DFT results

We ran PBEsol on wurtzite-structure AlN containing 8.33 at.% magnesium and 8.33 at.% silicon relative to total cations ((0001) growth plane, -3% biaxial strain, disorder represented by a single quasi-random Al₄₀Mg₄Si₄N₄₈ supercell) (remark: the same calculation in r2SCAN+rVV10 missed its lab check) and found that its kt² is 3.0 %.